Computed values

compound; space group; case; functional; remark; result
gas-phase reaction Al(Me-amd)I2 → Al(CH3)I2 + CH3NCNCH3; -; Me-amd: N,N'-dimethylacetamidinate; transition-state theory on PBE0-D3(BJ) with Lindemann falloff; "the same calculation in ωB97M-V missed its lab check on main-group rates; the saddle lies below the separated products; a bond opens before this saddle, over an unknown barrier"; log₁₀ kub (s⁻¹), upper bound at T = 300 °C and p(N2) = 100 Pa -9.5
the aqueous cleavage of the Si-N bond of Si(NHSiH3)2(OH)-NHSiH3 (a cluster model of silicon nitride) by H2SO4; -; 3 further explicit waters, etchant at 1 mol/L, its parts already together, associative path; r2SCAN-D4/SMD//B3LYP-D4; this method missed its lab check; "G(reactant complex) − G(separated reactants) at 25 °C 0.8 kJ mol⁻¹; ΔG_TS1 relative to the sum of the isolated reactants (Si–O bond making, T = 25 °C) 24.3 kJ mol⁻¹; Gibbs free energy at 25 °C of adduct intermediate Int1 referenced to the infinitely separated reactants 9.4 kJ mol⁻¹; free energy of intermediate 2 (an adduct) with respect to the isolated reactants at 25 °C 8.8 kJ mol⁻¹; ΔG of TS2 vs. separated reactants (H transfer, 25 °C) 7.3 kJ mol⁻¹; free energy of adduct intermediate IM3 with respect to the isolated reactants at 25 °C -6.4 kJ mol⁻¹"
amorphous gallium zinc oxide with an atomic Ga:Zn ratio of 1:1; -; "Ga atom (with a share of the trapped electrons; neighbours O at 1.94, 2.01 and 2.02 Å; nearest metal Zn at 2.72 Å; 1.62 Å from the defect) at an O vacancy (charge 0; the missing O was bonded to 1 Ga and 3 Zn; nearest metals Ga at 1.6 Å, Zn at 1.8 Å, Zn at 2.5 Å, Zn at 2.7 Å and Ga at 3.6 Å)"; HSE06 on r2SCAN geometries; "such values missed their lab check; a learned potential made the glass"; "nuclear quadrupole coupling constant C_Q of ⁷¹Ga -22.8 MHz; electric-field-gradient (EFG) asymmetry η 0.36"
diamond cubic silicon; Fd-3m; pair made of a substitutional Al dopant and a C interstitial, charge 0, spin 1/2, about C2v symmetry, nucleus: Si with 3 Si at 2.33 to 2.34 Å and 1 Al at 2.35 Å, 3.51 Å from the atom with the most spin, mean of 2 alike; DD-PBE0 on HSE06 geometries; the isotropic part lacks core polarization; "A_iso(²⁹Si) -37.6 MHz; anisotropic part b of the silicon-29 hyperfine interaction (where A∥ = a + 2b) -5.09 MHz"
an adlayer of AlF on Ir(211); -; 1.09 nm² cell; rev-vdW-DF2; -; "Φ at 11.0 adsorbates per nm² 4.80 eV; adsorbate Bader charge, averaged over the adlayer, at 11.0 adsorbates/nm² 1.32 e; Φ at 11.9 adsorbates per nm² 5.31 eV; adsorbate Bader charge, averaged over the adlayer, at 11.9 adsorbates/nm² 1.30 e; Φ at 12.8 adsorbates per nm² 5.44 eV; adsorbate Bader charge, averaged over the adlayer, at 12.8 adsorbates/nm² 1.30 e"
amorphous Si3N4 with surface densities of 4.3 NH2 and 4.3 NH per nm²; -; trichloro(cyclopentadienyl)hafnium adsorbed, cell footprint 1.16 nm²; optB88-vdW//r2SCAN+rVV10; "not checked against measurements; one patch of a glass that a learned potential made; the slab has a lower form"; adsorption energy for molecular (undissociated) adsorption, negative if favourable -1.49 eV
gaseous Zr2Cl8 in the saturated vapor over solid ZrCl4; -; chain structure, P2/c, Z = 2 (primitive cell); PBE0-D4//rev-vdW-DF2; "the same calculation in rev-vdW-DF2 missed its lab check on differences between like compounds; melting and decomposition are ignored"; mole fraction at the temperature giving a vapor pressure of 1 Torr 7.9e-05
HCHO adsorbed on the clean RuAl(110) surface; -; not dissociated, surface concentration 1.00E14 cm-2; r2SCAN+rVV10; -; "sum of the net atomic Bader charges over the adsorbate -0.90 e; change in work function on adsorption (ΔΦ) -0.16 eV"